Simulation summary

a-HfO2 slab with 6.7 surface OH per nm², HfCl4 adsorbed on a full inhibitor layer of pinacolborane (bound by HBpin + H* → BC6H12O2* + H2; 3.3 per nm²), less one molecule per cell,, lateral cell area: 1.19 nm² / r2SCAN+rVV10 (remark: not checked against measurements; it binds more strongly between the inhibitors; one patch of a glass that a learned potential made) / molecular adsorption energy (negative if bound): -0.59 eV